Relaxed structures from a DFT study of Pd on Ge's site at the 90° Shockley partial in Ge (Fd-3m)

They can include metastable forms and reference structures, such as a clean host or a free molecule. Learned potentials proposed many of the starting structures, and made any amorphous part.

The defect in the dipole's cell (Ge575Pd, charge -2), relaxed in r2SCAN:
576
Lattice="19.6782 -19.7375 0.0104 21.9969 19.7375 -0.0297 0 0 16.0607" pbc="T T T"
Ge 20.496 -16.858 0.022
Ge 22.777 -16.022 0.018
Ge 15.735 -13.552 0.022
Ge 22.688 -13.565 0.012
Ge 18.051 -12.727 0.019
Ge 24.966 -12.702 0.008
Ge 11.008 -10.3 0.019
Ge 18.024 -10.262 0.011
Ge 24.939 -10.262 0.002
Ge 20.344 -9.444 0.009
Ge 20.378 -6.982 0.007
Ge 15.731 -6.158 0.003
Ge 22.702 -6.16 0.001
Ge 29.557 -6.224 0.009
Ge 8.608 -6.143 0.012
Ge 29.593 -3.79 0.003
Ge 8.522 -3.667 0.001
Ge 15.835 -3.688 0.003
Ge 22.813 -3.698 0
Ge 3.817 -2.879 0.028
Ge 18.209 -2.878 0
Ge 18.529 -0.425 0.007
Ge 38.176 -0.41 0.029
Ge 1.119 0.413 0.043
Ge 35.82 0.424 0.027
Ge 7.671 2.915 -0.003
Ge 21.159 2.871 -0.002
Ge 14.359 3.02 0.016
Ge 30.651 3.567 0.03
Ge 23.509 3.7 -0.005
Ge 37.819 3.722 0.006
Ge 16.662 3.767 0.001
Ge 30.662 6.074 0.011
Ge 16.72 6.204 0.005
Ge 23.613 6.163 -0.003
Ge 33.008 6.932 0
Ge 19.025 7.013 -0.002
Ge 25.957 6.971 -0.002
Ge 25.982 9.442 -0.002
Ge 12.156 9.457 -0.017
Ge 19.04 9.462 0.005
Ge 14.455 10.259 0.019
Ge 21.344 10.289 -0.003
Ge 28.316 10.257 0.009
Ge 21.3 12.748 0.001
Ge 28.286 12.737 -0.001
Ge 16.687 13.577 0.021
Ge 23.608 13.567 -0.004
Ge 23.507 16.028 0
Ge 18.828 16.864 0.023
Ge 36.229 -3.705 0.104
Ge 31.881 -3.025 0.122
Ge 3.486 -0.415 0.088
Ge 7.947 0.447 0.076
Ge 14.424 12.69 0.056
Ge 13.924 0.642 0.275
Ge 32.617 -0.729 0.496
Ge 11.605 0.648 1.308
Ge 11.043 3.001 1.843
Ge 12.195 -6.082 1.946
Ge 12.232 -3.577 1.876
Ge 28.913 -0.471 1.927
Pd 34.58 -0.477 1.873
Ge 24.363 0.403 1.927
Ge 8.708 7.057 1.936
Ge 17.037 -16.857 2.032
Ge 19.331 -16.018 2.03
Ge 19.231 -13.559 2.022
Ge 26.117 -13.536 2
Ge 14.506 -12.784 2.028
Ge 21.533 -12.733 2.018
Ge 14.505 -10.293 2.014
Ge 21.502 -10.274 2.012
Ge 28.366 -10.262 1.98
Ge 16.843 -9.458 2.022
Ge 30.677 -9.511 2
Ge 9.839 -9.436 2.027
Ge 23.804 -9.44 2.012
Ge 30.667 -7.099 2.004
Ge 16.877 -6.979 2.023
Ge 23.836 -6.988 2.008
Ge 9.841 -6.926 2.015
Ge 19.223 -6.166 2.017
Ge 26.146 -6.172 1.998
Ge 5.025 -3.688 2.04
Ge 19.332 -3.699 2.019
Ge 26.248 -3.717 1.996
Ge 21.682 -2.872 2.004
Ge 28.565 -2.926 2.025
Ge 7.348 -2.827 2.047
Ge 14.678 -2.814 1.988
Ge 21.984 -0.418 1.984
Ge 17.495 0.426 2.036
Ge 39.343 0.409 2.006
Ge 4.257 2.882 2.019
Ge 17.723 2.883 2.013
Ge 24.673 2.858 1.986
Ge 34.221 3.529 2.011
Ge 27.071 3.636 1.977
Ge 20.045 3.708 2.007
Ge 6.503 3.761 1.983
Ge 13.272 3.899 1.997
Ge 34.172 6.045 2.007
Ge 27.137 6.12 1.99
Ge 20.146 6.166 2.005
Ge 13.299 6.304 2.009
Ge 29.501 6.913 2.032
Ge 15.608 7.039 2.013
Ge 22.467 6.997 2.002
Ge 29.509 9.42 2.013
Ge 15.607 9.466 2.024
Ge 22.495 9.46 2.005
Ge 17.898 10.293 2.011
Ge 24.818 10.281 2.003
Ge 17.846 12.738 2.015
Ge 24.787 12.749 2.006
Ge 20.135 13.57 2.008
Ge 27.109 13.58 2.007
Ge 20.024 16.023 2.008
Ge 22.31 16.85 2.003
Ge 21.997 19.313 2.003
Ge 32.941 -6.289 2.087
Ge 32.945 -3.874 2.144
Ge 35.111 -2.823 2.131
Ge 15.18 -0.384 2.083
Ge 4.662 0.431 2.095
Ge 31.776 2.718 2.083
Ge 7.078 -0.355 2.201
Ge 31.274 0.276 2.337
Ge 11.742 -0.357 3.612
Ge 35.874 0.279 3.769
Ge 11.127 -2.765 3.912
Ge 27.727 0.365 3.894
Ge 9.886 3.853 3.864
Ge 9.871 6.275 3.921
Ge 20.507 -16.853 4.037
Ge 22.786 -16.013 4.037
Ge 15.734 -13.583 4.026
Ge 22.687 -13.562 4.026
Ge 18.049 -12.745 4.028
Ge 24.974 -12.732 4.018
Ge 11.006 -10.302 4.03
Ge 18.025 -10.279 4.024
Ge 24.936 -10.288 4.015
Ge 20.344 -9.456 4.02
Ge 27.227 -9.471 3.996
Ge 13.334 -9.426 4.011
Ge 20.38 -6.995 4.018
Ge 27.231 -7.044 4.007
Ge 13.349 -6.921 3.989
Ge 29.538 -6.315 4.008
Ge 22.699 -6.164 4.014
Ge 8.678 -6.055 4.033
Ge 15.712 -6.128 4.028
Ge 29.566 -3.911 4.024
Ge 36.293 -3.778 4.033
Ge 22.809 -3.706 4.007
Ge 15.789 -3.646 4.034
Ge 8.664 -3.533 4.026
Ge 3.789 -2.887 4.038
Ge 18.185 -2.861 4.027
Ge 25.134 -2.885 3.997
Ge 3.465 -0.422 4.042
Ge 25.395 -0.43 3.963
Ge 38.24 -0.43 4.015
Ge 1.135 0.42 4.019
Ge 20.881 0.417 4.025
Ge 28.195 2.802 4.015
Ge 35.523 2.754 4.002
Ge 14.295 2.908 3.981
Ge 21.172 2.873 4.009
Ge 7.621 3.013 4.017
Ge 16.608 3.712 4.016
Ge 23.523 3.698 3.994
Ge 37.808 3.688 3.996
Ge 16.699 6.166 4.018
Ge 23.625 6.166 4.002
Ge 33.005 6.928 4.011
Ge 19.008 6.988 4.012
Ge 25.972 6.976 3.995
Ge 12.159 7.071 4.014
Ge 19.031 9.441 4.013
Ge 12.151 9.488 4.018
Ge 26.001 9.458 4.003
Ge 14.463 10.252 4.039
Ge 21.334 10.276 4.014
Ge 28.34 10.292 4.011
Ge 21.293 12.734 4.013
Ge 28.333 12.79 4.008
Ge 16.718 13.527 4.042
Ge 23.597 13.557 4.011
Ge 23.489 16.015 4.008
Ge 18.872 16.843 4.022
Ge 18.507 -0.409 4.082
Ge 14.036 0.446 4.063
Ge 30.645 3.546 4.107
Ge 30.659 6.06 4.068
Ge 14.443 12.673 4.06
Ge 31.8 -3.036 4.161
Ge 8.051 0.625 4.303
Ge 31.295 -0.674 4.674
Ge 10.359 0.64 5.346
Ge 28.964 -0.639 5.727
Ge 34.983 -0.433 5.919
Ge 10.923 2.981 5.872
Ge 17.023 -16.864 6.04
Ge 19.321 -16.027 6.046
Ge 19.225 -13.567 6.039
Ge 26.122 -13.513 6.04
Ge 14.552 -12.743 6.03
Ge 21.527 -12.741 6.037
Ge 14.525 -10.264 6.016
Ge 21.492 -10.284 6.032
Ge 28.386 -10.26 5.998
Ge 23.795 -9.457 6.022
Ge 30.685 -9.46 6.034
Ge 9.836 -9.441 6.038
Ge 16.858 -9.445 6.028
Ge 16.89 -6.976 6.024
Ge 23.818 -7.008 6.023
Ge 30.684 -7.039 6.039
Ge 9.838 -6.936 6.038
Ge 19.232 -6.165 6.023
Ge 26.122 -6.201 6.013
Ge 12.188 -6.088 6.013
Ge 26.187 -3.763 6.014
Ge 5.007 -3.71 6.034
Ge 19.345 -3.703 6.021
Ge 12.217 -3.586 5.988
Ge 28.488 -3.013 5.996
Ge 21.693 -2.872 6.015
Ge 35.188 -2.911 6.041
Ge 7.309 -2.821 6.022
Ge 21.999 -0.42 6.02
Ge 24.339 0.419 5.988
Ge 39.4 0.414 5.995
Ge 4.268 2.898 6.034
Ge 17.709 2.874 6.025
Ge 24.649 2.873 6.01
Ge 13.234 3.743 5.998
Ge 20.041 3.699 6.015
Ge 27.026 3.677 5.999
Ge 34.331 3.659 6.005
Ge 6.518 3.79 6.045
Ge 27.117 6.149 6.012
Ge 34.23 6.136 6.015
Ge 13.268 6.187 6.005
Ge 20.144 6.162 6.019
Ge 8.731 7.045 5.956
Ge 15.575 6.991 6.027
Ge 22.469 6.985 6.012
Ge 29.474 6.952 6.039
Ge 15.592 9.43 6.041
Ge 22.494 9.449 6.017
Ge 29.499 9.444 6.025
Ge 17.896 10.245 6.03
Ge 24.818 10.266 6.014
Ge 17.863 12.684 6.03
Ge 24.781 12.734 6.014
Ge 20.142 13.555 6.028
Ge 27.101 13.561 6.014
Ge 20.045 16.011 6.019
Ge 22.329 16.85 6.024
Ge 22.067 19.322 6.019
Ge 32.983 -6.262 6.079
Ge 32.968 -3.84 6.128
Ge 14.631 -2.814 6.068
Ge 6.8 -0.383 6.13
Ge 4.495 0.43 6.075
Ge 17.325 0.429 6.092
Ge 32.011 2.781 6.111
Ge 14.897 -0.346 6.202
Ge 32.681 0.37 6.377
Ge 10.224 -0.389 7.625
Ge 27.946 0.338 7.817
Ge 10.846 -2.8 7.92
Ge 25.522 -0.432 7.942
Ge 36.045 0.374 7.938
Ge 9.889 3.839 7.914
Ge 15.733 -13.567 8.046
Ge 22.695 -13.559 8.044
Ge 18.05 -12.737 8.048
Ge 24.974 -12.694 8.039
Ge 11.004 -10.295 8.048
Ge 18.019 -10.27 8.042
Ge 24.948 -10.251 8.033
Ge 13.342 -9.453 8.025
Ge 20.341 -9.45 8.039
Ge 27.249 -9.433 8.006
Ge 13.374 -6.965 8.003
Ge 20.373 -6.987 8.037
Ge 27.271 -6.992 8.019
Ge 15.729 -6.157 8.033
Ge 22.697 -6.163 8.031
Ge 29.578 -6.191 8.039
Ge 8.605 -6.138 8.041
Ge 36.316 -3.791 8.03
Ge 8.52 -3.663 8.031
Ge 15.834 -3.688 8.033
Ge 22.804 -3.701 8.029
Ge 29.614 -3.745 8.041
Ge 18.207 -2.877 8.029
Ge 25.135 -2.876 8.017
Ge 18.529 -0.425 8.034
Ge 38.352 -0.43 8.017
Ge 20.866 0.418 8.009
Ge 28.217 2.806 7.971
Ge 35.525 2.814 8.029
Ge 7.671 2.916 8.028
Ge 21.159 2.872 8.026
Ge 14.36 3.018 8.046
Ge 30.635 3.573 8.041
Ge 23.508 3.701 8.019
Ge 37.826 3.703 8.03
Ge 16.664 3.764 8.031
Ge 30.655 6.08 8.033
Ge 16.723 6.2 8.034
Ge 23.611 6.164 8.025
Ge 9.866 6.261 7.965
Ge 33 6.937 8.016
Ge 12.165 7.036 8.007
Ge 19.029 7.006 8.032
Ge 25.955 6.971 8.023
Ge 25.979 9.443 8.027
Ge 12.16 9.456 8.013
Ge 19.045 9.453 8.041
Ge 21.349 10.282 8.03
Ge 28.313 10.259 8.035
Ge 21.308 12.739 8.033
Ge 28.283 12.739 8.028
Ge 16.72 13.512 8.027
Ge 23.614 13.563 8.029
Ge 23.514 16.024 8.03
Ge 18.89 16.836 8.03
Ge 20.506 -16.855 8.056
Ge 22.786 -16.017 8.051
Ge 3.822 -2.879 8.062
Ge 3.506 -0.413 8.131
Ge 1.151 0.418 8.09
Ge 7.943 0.447 8.109
Ge 14.46 10.255 8.05
Ge 14.434 12.686 8.079
Ge 31.927 -2.988 8.162
Ge 13.926 0.641 8.305
Ge 32.498 -0.642 8.657
Ge 11.605 0.647 9.338
Ge 34.787 -0.628 9.754
Ge 12.233 -3.575 9.905
Ge 11.045 3 9.873
Ge 26.124 -13.528 10.031
Ge 21.534 -12.732 10.048
Ge 14.498 -10.298 10.042
Ge 21.501 -10.274 10.042
Ge 28.377 -10.249 10.01
Ge 30.691 -9.494 10.028
Ge 23.804 -9.439 10.041
Ge 30.684 -7.076 10.031
Ge 23.833 -6.987 10.038
Ge 9.839 -6.92 10.042
Ge 19.217 -6.169 10.047
Ge 26.143 -6.169 10.028
Ge 12.195 -6.079 9.975
Ge 19.326 -3.701 10.049
Ge 26.237 -3.715 10.025
Ge 21.674 -2.874 10.034
Ge 14.679 -2.813 10.018
Ge 21.971 -0.419 10.013
Ge 28.798 -0.449 9.954
Ge 24.343 0.406 9.955
Ge 39.371 0.419 10.047
Ge 17.725 2.882 10.043
Ge 24.663 2.859 10.016
Ge 34.176 3.53 10.023
Ge 27.059 3.641 10.005
Ge 20.048 3.706 10.039
Ge 6.508 3.766 10.015
Ge 13.274 3.897 10.027
Ge 27.131 6.124 10.019
Ge 34.155 6.053 10.021
Ge 20.148 6.164 10.041
Ge 13.301 6.302 10.039
Ge 15.612 7.034 10.042
Ge 22.469 6.995 10.036
Ge 8.716 7.067 9.967
Ge 29.505 9.426 10.039
Ge 22.496 9.458 10.041
Ge 17.902 10.288 10.047
Ge 24.819 10.279 10.036
Ge 24.787 12.747 10.042
Ge 20.145 13.561 10.043
Ge 27.109 13.578 10.04
Ge 20.038 16.012 10.042
Ge 22.32 16.848 10.037
Ge 22.018 19.313 10.05
Ge 17.043 -16.854 10.061
Ge 19.337 -16.016 10.063
Ge 19.231 -13.558 10.053
Ge 14.501 -12.795 10.051
Ge 16.837 -9.463 10.051
Ge 9.833 -9.426 10.052
Ge 16.873 -6.983 10.053
Ge 32.972 -6.281 10.123
Ge 5.024 -3.689 10.077
Ge 35.22 -3.015 10.06
Ge 28.55 -2.913 10.057
Ge 7.348 -2.827 10.081
Ge 15.184 -0.384 10.114
Ge 4.667 0.433 10.14
Ge 17.5 0.425 10.066
Ge 31.712 2.757 10.121
Ge 4.263 2.885 10.054
Ge 29.493 6.921 10.055
Ge 15.613 9.46 10.053
Ge 17.856 12.733 10.055
Ge 32.955 -3.858 10.175
Ge 7.081 -0.355 10.239
Ge 31.094 0.344 10.374
Ge 11.744 -0.357 11.642
Ge 11.128 -2.765 11.942
Ge 27.67 0.375 11.947
Ge 35.747 0.354 11.856
Ge 9.888 3.853 11.894
Ge 24.973 -12.731 12.048
Ge 24.936 -10.287 12.044
Ge 27.229 -9.469 12.025
Ge 13.332 -9.426 12.04
Ge 20.375 -6.998 12.047
Ge 27.232 -7.042 12.034
Ge 13.349 -6.921 12.017
Ge 29.541 -6.313 12.035
Ge 22.694 -6.167 12.043
Ge 29.568 -3.908 12.042
Ge 22.801 -3.709 12.036
Ge 25.122 -2.886 12.027
Ge 25.355 -0.428 12.001
Ge 38.159 -0.425 11.989
Ge 35.482 2.825 12.007
Ge 14.297 2.908 12.012
Ge 21.173 2.871 12.043
Ge 7.623 3.014 12.049
Ge 16.61 3.712 12.047
Ge 23.523 3.696 12.029
Ge 37.803 3.685 12.026
Ge 23.626 6.165 12.036
Ge 9.873 6.276 11.95
Ge 32.992 6.94 12.033
Ge 19.008 6.991 12.047
Ge 25.972 6.975 12.03
Ge 12.161 7.071 12.043
Ge 12.153 9.489 12.048
Ge 26.001 9.457 12.037
Ge 28.341 10.29 12.044
Ge 28.334 12.788 12.04
Ge 23.596 13.558 12.048
Ge 18.881 16.858 12.048
Ge 20.504 -16.853 12.073
Ge 22.784 -16.014 12.069
Ge 15.722 -13.583 12.056
Ge 22.686 -13.562 12.058
Ge 18.043 -12.751 12.058
Ge 11.001 -10.292 12.05
Ge 18.018 -10.284 12.054
Ge 20.34 -9.461 12.05
Ge 8.679 -6.056 12.065
Ge 15.712 -6.128 12.058
Ge 36.308 -3.75 12.118
Ge 15.789 -3.646 12.065
Ge 8.666 -3.535 12.059
Ge 3.784 -2.887 12.075
Ge 18.185 -2.861 12.059
Ge 3.457 -0.422 12.086
Ge 18.508 -0.409 12.115
Ge 1.12 0.419 12.077
Ge 14.039 0.446 12.093
Ge 20.883 0.416 12.061
Ge 28.169 2.809 12.051
Ge 30.643 6.082 12.096
Ge 16.7 6.165 12.05
Ge 19.029 9.447 12.056
Ge 14.467 10.244 12.066
Ge 21.334 10.278 12.05
Ge 14.448 12.663 12.098
Ge 21.289 12.738 12.058
Ge 16.711 13.542 12.073
Ge 23.482 16.016 12.051
Ge 31.801 -3.023 12.193
Ge 30.611 3.579 12.154
Ge 8.055 0.626 12.337
Ge 31.234 -0.662 12.655
Ge 10.364 0.641 13.378
Ge 28.936 -0.659 13.745
Ge 10.925 2.982 13.903
Ge 14.525 -10.262 14.045
Ge 28.383 -10.263 14.028
Ge 26.117 -6.21 14.041
Ge 12.19 -6.09 14.043
Ge 26.179 -3.772 14.038
Ge 12.219 -3.587 14.018
Ge 28.481 -3.034 14.023
Ge 21.694 -2.873 14.049
Ge 34.89 -0.4 13.987
Ge 24.338 0.418 14.041
Ge 39.261 0.402 14.047
Ge 24.647 2.872 14.047
Ge 13.235 3.745 14.028
Ge 20.042 3.699 14.047
Ge 27.023 3.677 14.046
Ge 34.301 3.695 14.036
Ge 27.118 6.149 14.049
Ge 13.269 6.19 14.035
Ge 34.216 6.16 14.034
Ge 8.73 7.043 13.985
Ge 22.469 6.985 14.045
Ge 24.818 10.266 14.046
Ge 24.781 12.734 14.048
Ge 27.101 13.56 14.046
Ge 21.982 19.323 14.05
Ge 16.996 -16.863 14.079
Ge 19.304 -16.036 14.075
Ge 19.214 -13.573 14.072
Ge 26.12 -13.514 14.07
Ge 14.547 -12.74 14.063
Ge 21.519 -12.747 14.066
Ge 21.487 -10.288 14.062
Ge 23.79 -9.462 14.051
Ge 30.682 -9.465 14.062
Ge 9.838 -9.445 14.069
Ge 16.858 -9.445 14.058
Ge 16.89 -6.975 14.053
Ge 23.813 -7.013 14.051
Ge 30.679 -7.046 14.067
Ge 9.841 -6.939 14.068
Ge 32.98 -6.271 14.106
Ge 19.233 -6.165 14.054
Ge 5.008 -3.711 14.066
Ge 19.346 -3.703 14.052
Ge 35.151 -2.876 14.108
Ge 7.31 -2.823 14.054
Ge 14.633 -2.814 14.099
Ge 22 -0.421 14.061
Ge 4.497 0.43 14.108
Ge 17.326 0.429 14.124
Ge 31.988 2.801 14.129
Ge 4.267 2.897 14.065
Ge 17.709 2.874 14.058
Ge 6.517 3.789 14.075
Ge 20.144 6.162 14.051
Ge 15.575 6.993 14.057
Ge 29.474 6.955 14.081
Ge 15.591 9.433 14.075
Ge 22.495 9.449 14.051
Ge 29.499 9.445 14.06
Ge 17.885 10.273 14.063
Ge 17.84 12.723 14.083
Ge 20.125 13.575 14.062
Ge 20.014 16.037 14.079
Ge 22.307 16.858 14.062
Ge 32.95 -3.855 14.161
Ge 6.801 -0.385 14.162
Ge 14.898 -0.346 14.233
Ge 32.575 0.383 14.351
Ge 10.227 -0.39 15.655
Ge 10.847 -2.802 15.949
Ge 27.995 0.326 15.867
Ge 9.888 3.839 15.944
Ge 27.238 -9.449 16.036
Ge 13.376 -6.966 16.034
Ge 27.256 -7.014 16.049
Ge 25.146 -2.877 16.048
Ge 25.555 -0.435 15.981
Ge 20.866 0.417 16.046
Ge 28.235 2.8 16.006
Ge 35.513 2.865 16.032
Ge 9.864 6.26 15.995
Ge 12.162 7.037 16.037
Ge 13.345 -9.454 16.058
